DFT results

r2SCAN+U shifted to the HSE06 gap run on potassium copper uranium chloride (K2CuUCl8) (No. 10) finished: refractive index at long wavelengths = 2.05, electronic permittivity = 4.22, refractive index at 589 nm = 1.48, birefringence at long wavelengths = 0.960, birefringence at 589 nm = 0.963, onset of direct absorption at 1 per μm = 1.19 eV
r2SCAN+rVV10 shifted to the HSE06 gap run on Fr2P3 (Fmmm) finished: refractive index at long wavelengths = 2.46, electronic permittivity = 6.04, refractive index at 589 nm = 3.44, birefringence at long wavelengths = 0.519, birefringence at 589 nm = 2.085, onset of direct absorption at 1 per μm = 1.84 eV